Relaxed structures from a DFT study of C on B's site next to Mg on B's site in BN (P63/mmc); at the measured lattice

They can include metastable forms, forms that only their symmetry keeps from distorting, and reference structures, such as a clean host or a free molecule. Many lattices were held, and may come from another functional. Learned potentials proposed many of the starting structures, and made any amorphous part.

A supercell with the defect (82 B, 1 C, 1 Mg and 84 N atoms), relaxed in r2SCAN:
168
Lattice="-8.764 6.5056 -6.661 -8.764 6.5056 6.661 8.764 6.5056 -6.661" pbc="T T T"
N 0.015 11.572 -11.656
B -1.231 12.302 -11.637
N -1.224 13.745 -11.63
B 1.243 9.393 -8.359
B 3.753 9.391 -8.383
N 2.5 10.119 -8.402
B -0.01 11.563 -8.359
B -6.26 9.393 -8.331
B -3.759 9.394 -8.328
B -1.258 9.396 -8.328
N -5.01 10.119 -8.318
N -2.506 10.119 -8.32
N -0.003 10.12 -8.348
B -5.01 11.563 -8.314
B -2.508 11.564 -8.319
N -6.262 12.287 -8.312
N -3.758 12.288 -8.311
N -1.255 12.288 -8.334
B -6.261 13.733 -8.319
B -3.759 13.733 -8.317
B -1.256 13.734 -8.332
N -5.01 14.456 -8.319
N -2.506 14.457 -8.322
B -5.011 15.903 -8.333
N -6.262 16.624 -8.333
N -6.25 5.077 -5.012
N -3.752 5.079 -5.013
N -1.251 5.082 -4.997
N 1.256 5.107 -4.956
N 6.283 5.088 -4.954
B -7.503 5.796 -5.008
B -5 5.801 -5.024
B -2.499 5.803 -5.01
B 0 5.809 -4.98
B 2.519 5.822 -4.951
B 5.025 5.812 -4.95
N -7.5 7.244 -5.003
N -5.003 7.245 -5.015
N -2.506 7.246 -5.006
N -0.007 7.245 -4.973
N 2.521 7.266 -4.959
N 5.029 7.258 -4.96
B -8.746 7.969 -4.98
B -6.252 7.968 -5.011
B -3.753 7.97 -5.013
B -1.255 7.971 -4.983
B 3.778 8.001 -4.968
N -8.743 9.422 -4.964
N -6.252 9.414 -5
N -3.759 9.414 -5.004
N -1.266 9.411 -4.965
N 3.791 9.45 -4.991
B -7.493 10.139 -4.979
B -5.003 10.139 -5.003
B -2.509 10.14 -4.984
N -7.497 11.585 -4.97
N -5.007 11.584 -4.996
N -2.521 11.584 -4.979
B -8.724 12.325 -4.956
B -6.246 12.31 -4.989
B -3.759 12.31 -4.993
B -1.271 12.31 -4.958
N -8.737 13.755 -4.984
N -6.246 13.754 -4.994
N -3.752 13.755 -4.996
N -1.254 13.76 -4.981
B -9.993 14.453 -5.002
B -7.487 14.481 -4.996
B -4.995 14.478 -5.004
B -2.496 14.479 -4.996
N -10.004 15.901 -4.986
N -7.497 15.92 -5.007
N -4.999 15.923 -5.012
B -8.753 16.631 -4.998
B -6.248 16.645 -5.015
N 3.774 5.098 -4.94
B 1.247 7.963 -4.942
B 6.29 7.952 -4.946
N 1.227 9.385 -4.902
B -9.991 10.13 -4.939
B -0.012 10.137 -4.925
B 2.466 10.145 -4.949
N -9.986 11.61 -4.934
N -0.048 11.582 -4.918
B -6.286 5.049 -1.757
B -3.737 5.049 -1.758
N -6.263 7.955 -1.75
N -3.756 7.955 -1.757
B -2.499 2.887 -1.703
B 0.003 2.888 -1.674
N -3.757 3.614 -1.734
N -1.253 3.614 -1.688
N 1.25 3.613 -1.661
B -1.246 5.057 -1.709
B 1.253 5.057 -1.664
N -7.516 5.784 -1.745
N -5.01 5.783 -1.657
N -2.504 5.784 -1.745
N -0.001 5.782 -1.675
B -7.519 7.233 -1.726
B -2.501 7.234 -1.738
B 0.001 7.229 -1.679
B -5.01 7.257 -1.749
N -8.766 7.952 -1.692
N -1.254 7.952 -1.694
N 1.25 7.95 -1.661
B -11.272 9.397 -1.664
B -8.767 9.398 -1.672
B -6.263 9.405 -1.702
B -3.756 9.406 -1.707
B -1.252 9.401 -1.68
B 1.252 9.398 -1.671
N -12.522 10.119 -1.673
N -10.018 10.12 -1.664
N -7.514 10.122 -1.675
N -5.01 10.123 -1.688
N -2.505 10.122 -1.678
N -0.002 10.12 -1.664
B -15.025 11.566 -1.69
B -12.526 11.566 -1.679
B -10.02 11.566 -1.659
B -7.515 11.568 -1.658
B -5.009 11.569 -1.663
B -2.504 11.569 -1.663
B 0.001 11.566 -1.669
N -13.774 12.287 -1.673
N -11.27 12.288 -1.674
N -8.766 12.289 -1.658
N -6.262 12.29 -1.658
N -3.758 12.291 -1.659
N -1.254 12.29 -1.657
B -13.774 13.73 -1.686
B -11.273 13.733 -1.671
B -8.768 13.734 -1.661
B -6.263 13.734 -1.668
B -3.757 13.734 -1.671
B -1.25 13.733 -1.667
N -15.025 14.456 -1.676
N -12.522 14.456 -1.675
N -10.018 14.457 -1.667
N -7.515 14.457 -1.674
N -5.01 14.459 -1.685
N -2.505 14.458 -1.674
Mg -5.046 5.746 0.541
N -5.003 7.425 1.388
N -3.53 5.06 1.534
N -6.382 5.013 1.649
C -2.44 5.769 1.627
N -2.47 7.174 1.607
N -7.511 7.26 1.632
B -6.246 8.022 1.6
B -3.777 7.993 1.593
B -12.511 10.139 1.646
N -2.453 2.886 1.736
B -3.678 3.633 1.674
B -7.538 5.782 1.688
B -8.751 7.975 1.668
N -11.264 9.419 1.656
N -8.76 9.43 1.68
N -3.717 9.442 1.749
N -6.266 9.47 1.741
B -10.009 10.142 1.664
B -2.484 10.149 1.718
B -7.511 10.169 1.715
B -4.993 10.155 1.738
N -7.514 5.782 4.989
B -7.511 7.226 4.982
N -8.765 7.951 4.994
